DFT results

Crystal & Space group & System & Method & Remark & Result \\
\hline
tetragonal Ir$_2$Nb$_2$Ca & #139 & neutral calcium-on-iridium antisite defect, simulation box of 25 atoms & mBEEF & - & DOS near E$_F$ (about ±0.4 eV) 0.665 states/eV per atom \\
monoclinic PtSeTe & #12 & - & r²SCAN+D3(BJ)-ATM & - & DOS near E$_F$ (about ±0.4 eV) 0.310 states/eV per atom \\
monoclinic La$_4$CSe$_3$ & #13 & neutral selenium-on-carbon antisite defect, simulation box of 32 atoms & r²SCAN & - & DOS near E$_F$ (about ±0.4 eV) 0.416 states/eV per atom \\
orthorhombic GaIn$_3$Zn$_2$Pd$_8$Sc$_2$ & #71 & - & optB88-vdW & - & DOS near E$_F$ (about ±0.4 eV) 0.397 states/eV per atom \\
AlB2-type zirconium boride & - & substitutional zinc on the zirconium site, 1 out of 8 & r²SCAN & - & DOS near E$_F$ (about ±0.4 eV) 0.125 states/eV per atom \\
orthorhombic Sc$_3$AsS$_2$ & #71 & neutral interstitial sulfur, simulation box of 30 atoms & rMS-RPBEl & - & DOS near E$_F$ (about ±0.4 eV) 0.413 states/eV per atom \\
hexagonal Hf$_3$N & #182 & - & HISS & doubtful: the average over energy may be far from the value at the Fermi level itself, and can even change the other way & DOS near E$_F$ (about ±0.4 eV) 0.242 states/eV per atom \\
trigonal Pt$_5$S$_4$Se$_3$Te$_3$ & #156 & - & HSE06+D3(BJ) & - & DOS near E$_F$ (about ±0.4 eV) 0.148 states/eV per atom \\
tetragonal MnLaNP & #129 & - & r²SCAN & - & DOS near E$_F$ (about ±0.4 eV) 0.186 states/eV per atom; spin polarization P close to the Fermi level 11.90 %; maximum site-projected spin moment 1.968 μ_B \\
MoSi2-type Ti2Pd & I4/mmm & Mn substituting for Pd, 1 in 9 & r²SCAN & - & DOS near E$_F$ (about ±0.4 eV) 0.723 states/eV per atom \\
D024 Pt$_3$Zr & #194 & substitutional hafnium on the zirconium site (site 2 of 2), 1 out of 8 & HISS & - & DOS near E$_F$ (about ±0.4 eV) 0.101 states/eV per atom \\
Sr2Au3Sn4Ge & P-4m2 & neutral Ge-on-Au antisite (5-fold site), 30-atom cell & HSE06 & - & DOS near E$_F$ (about ±0.4 eV) 0.281 states/eV per atom \\
monoclinic Al$_2$Zn$_4$Ag$_3$ & #12 & neutral zinc vacancy (next to 6 Ag, 2 Al and 4 Zn), simulation box of 36 atoms & HSE03 & - & DOS near E$_F$ (about ±0.4 eV) 0.272 states/eV per atom \\
L12-ordered CuAu$_3$ & - & substitutional bismuth on the gold site, 1 out of 24 & HSE06 & doubtful & DOS near E$_F$ (about ±0.4 eV) 0.263 states/eV per atom \\
rhombohedral Ge$_{14}$Sb$_2$Se$_{19}$ & #146 & distant pair & r²SCAN+rVV10 & - & DOS near E$_F$ (about ±0.4 eV) 0.278 states/eV per atom \\
orthorhombic CGeSi$_3$ & #44 & - & GFN1-xTB (tight binding) & - & DOS near E$_F$ (about ±0.4 eV) 0.081 states/eV per atom \\
Zr2Ni2GeSb & Fdd2 & - & r²SCAN+rVV10+SOC & - & DOS near E$_F$ (about ±0.4 eV) 0.389 states/eV per atom \\
hexagonal SnZnNb$_4$C$_2$ & #187 & substitutional cadmium on the zinc site, 1 out of 4 & LDA & - & DOS near E$_F$ (about ±0.4 eV) 0.491 states/eV per atom \\
hexagonal Nb$_3$S$_4$ & #176 & - & TM & - & DOS near E$_F$ (about ±0.4 eV) 0.441 states/eV per atom \\
Cr5S8 & C2/m & - & GGA-PBEsol & not the ground state & DOS near E$_F$ (about ±0.4 eV) 0.469 states/eV per atom; spin polarization P close to the Fermi level 40.23 %; maximum site-projected spin moment 2.476 μ_B \\
rhombohedral VZr$_3$Te$_8$ & #166 & substitutional antimony on the tellurium site (next to 1 V and 2 Zr), 1 out of 16 & r²SCAN+D3(BJ) & - & DOS near E$_F$ (about ±0.4 eV) 0.427 states/eV per atom; spin polarization P close to the Fermi level 34.31 %; M$_{tot}$ per cell 2.774 μ_B; maximum site-projected spin moment 1.878 μ_B \\
trigonal AuPd$_2$Se$_3$ & #164 & substitutional bismuth on the gold site, 1 out of 6 & rev-vdW-DF2 & - & DOS near E$_F$ (about ±0.4 eV) 0.282 states/eV per atom \\
rhombohedral Zr$_5$Sc$_3$N$_8$ & #166 & - & r²SCAN & - & DOS near E$_F$ (about ±0.4 eV) 0.266 states/eV per atom \\
tetragonal AlPdMg$_5$ & #123 & substitutional copper on the magnesium site (14-fold site), 1 out of 20 & r²SCAN & - & DOS near E$_F$ (about ±0.4 eV) 0.329 states/eV per atom \\
hexagonal barium ruthenium trioxide (BaRuO$_3$) & #186 & - & vdW-DF2 & - & DOS near E$_F$ (about ±0.4 eV) 0.607 states/eV per atom \\
NbCuAl & I4mm & neutral Nb vacancy, 27-atom cell & r²SCAN+SOC & - & DOS near E$_F$ (about ±0.4 eV) 0.416 states/eV per atom \\
A15 Nb$_3$Te & - & substitutional iodine on the tellurium site, 1 out of 8 & optB88-vdW & - & DOS near E$_F$ (about ±0.4 eV) 0.571 states/eV per atom \\
Mg4Cd4S4Te3Se & I4/mmm & - & HSE06 & - & DOS near E$_F$ (about ±0.4 eV) 0.074 states/eV per atom \\
tetragonal Hf$_5$Te$_4$ & #87 & substitutional indium on the hafnium site (13-fold site), 1 out of 15 & GGA-PBEsol & - & DOS near E$_F$ (about ±0.4 eV) 0.542 states/eV per atom \\
cubic PtPS & #198 & substitutional bromine on the sulfur site, 1 out of 16 & GGA-PBEsol & - & DOS near E$_F$ (about ±0.4 eV) 0.455 states/eV per atom \\
triclinic Cr$_2$Ti$_6$C$_3$N$_5$ & #1 & substitutional fluorine on the nitrogen site (site 4 of 5), 1 out of 10 & GGA-PBEsol & - & DOS near E$_F$ (about ±0.4 eV) 0.409 states/eV per atom; spin polarization P close to the Fermi level 0.97 %; M$_{tot}$ per cell 6.753 μ_B; maximum site-projected spin moment 1.664 μ_B \\
Cu2HgGeS2Te2 & Fmm2 & Zn substituting for Cu, 1 in 8 & HSE03 & - & DOS near E$_F$ (about ±0.4 eV) 0.128 states/eV per atom \\